DFT results

tetragonal MgZn (space group #123) by DFT (PBEsol) => frequency of the lowest Γ-point optical mode (negative values denote imaginary frequencies) 211.0 cm-1
trigonal Al2AsInP2 (space group #156) by SevenNet-l3i5 (machine-learned potential) => C44 27.27 GPa, Voigt-Reuss-Hill Poisson ratio ν_VRH 0.276, Vickers hardness predicted by an empirical model 4.933 GPa, longitudinal wave speed c_L in a polycrystal 5.398 km/s, polycrystalline transverse sound velocity 3.004 km/s, Debye temperature (elastic) 348.4 K
tetragonal BeCo2Fe (space group #123) by DFT (PBEsol) => formation energy per atom -0.13 eV atom⁻¹
hexagonal C2SiTa (space group #186) by PET-OMat-S (machine-learned potential) => mean atomic volume 12.4 Å^3/atom